Within HSE06-D3(BJ)//r²SCAN+rVV10, the reaction SiH2CH3* → SiH(CH3)* + H* (decomposition of an adsorbed fragment; the group's H moves to a surface Si atom that is bonded to its site, and its Si atom bonds to a surface Si atom that is bonded to its site) at neighbouring atoms of two dimers in one row (Si-SiH2CH3 and Si-H) on otherwise adsorbate-free Si(001)-(2×1) (2.36 nm² cell) (remark: r2SCAN+rVV10 missed its lab check on barriers; a bare dimer is flat rather than buckled in some state) is found to have a forward activation energy of 0.55 eV and an Ea,rev of 0.74 eV. Within ωB97M-V//r²SCAN+rVV10, the reaction OH* + aniline → NHPh* + H2O on α-cristobalite SiO2(101) slab terminated by single silanols at a coverage of 4.9 nm⁻² (1.63 nm² cell) (remark: r2SCAN+rVV10 missed its lab check on barriers) is found to have an activation barrier from the adsorbed state of 1.80 eV and a transition-state energy relative to the separated reactants of 0.95 eV.